First-principles data

Calculations on a pair of neutral Ne and Zn atoms in vacuum (pair energy minus the sum of the isolated-atom energies, lowest state found) with scalar-relativistic r²SCAN (remark: not checked against measurements) yield an energy relative to the separated atoms at R = 0.15 Å of 10105.0 eV, an energy relative to the separated atoms at R = 0.2 Å of 5764.2 eV, an energy relative to the separated atoms at R = 0.25 Å of 3661.0 eV, an energy relative to the separated atoms at R = 0.3 Å of 2439.5 eV, an energy relative to the separated atoms at R = 0.35 Å of 1640.0 eV and an energy relative to the separated atoms at R = 0.4 Å of 1133.3 eV.